Calculated properties

WCr2P3 [P-6m2], (11-20) slab, 4.7-Å-thick slab | DFT (PBE) (remark: doubtful: it includes the strain energy of another functional's geometry) | surface energy: 2.1 J/m²
Fe2CoNiB2 [Fmm2], (110) slab, 5.4-Å-thick slab | DFT (PBE) | surface energy: 2.4 J/m²
layered LiCoO2, (11-20) slab, 7.1-Å-thick slab | DFT (PBE) | surface energy: 2.1 J/m²
ordered Zr0.5Ti0.5N [R-3m], (11-20) slab, 7.8-Å-thick slab | DFT (PBE) | surface energy: 2.5 J/m²
theta-Al2Cu [I4/mcm], (101) slab, 7.5-Å-thick slab | EAM (force field) | surface energy: 1.2 J/m²
t-ZrO2, (100) slab, 7.2-Å-thick slab | DFT (LDA) (remark: doubtful: it includes the strain energy of another functional's geometry) | surface energy: 1.3 J/m²; vs measured: ZrO2 (tetragonal, P42/nmc): mean surface energy = 0.9 J/m² (powder, nanostructure, surface enthalpy, nanocrystalline, area from XRD crystallite size, oxide melt solution calorimetry)
CoAgCu2 [P4/mmm], (110) slab, 7.6-Å-thick slab | PET-OMat-S (machine-learned potential) | surface energy: 1.3 J/m²
δ-TiH2 [Fm-3m], (110) surface, 4.7 Å film | DFT (PBE) | surface energy: 1.6 J/m²
beta-PtAl, (110) slab, 19.7-Å-thick slab | optB88-vdW (remark: doubtful: it includes the strain energy of another functional's geometry) | surface energy: 1.1 J/m²
CoNiGeSi [Pmn21], (010) slab, 5.3-Å-thick slab | DFT (r2SCAN) (remark: doubtful: it includes the strain energy of another functional's geometry) | surface energy: 2.3 J/m²
MnCuInAl [P4mm], (110) slab, 4.2-Å-thick slab | DFT (PBE) | surface energy: 1.0 J/m²
hexagonal close-packed Pb, (0001) slab, 11.9-Å-thick slab | DFT (PBEsol) | surface energy: 0.3 J/m²; vs measured: Pb (Fm-3m): mean surface energy = 0.62 J/m² (high temperature, near melting point)
Al2GeSiO7 [Cm], (010) surface, 11.8 Å film | rigid-ion Morse (force field) | surface energy: 2.5 J/m²
PtNiSi2 [Pmn21], (100) surface, 3.5 Å film | MACE-MPA-0 (machine-learned potential) | surface energy: 1.3 J/m²
hexagonal MoP, (11-20) slab, 4.8-Å-thick slab | WC (remark: doubtful: it includes the strain energy of another functional's geometry) | surface energy: 2.5 J/m²
CsCaBr3 [P63/mmc], (10-10) slab, 20.0-Å-thick slab | r2SCAN+D3(BJ) (remark: doubtful: it includes the strain energy of another functional's geometry) | surface energy: 0.1 J/m²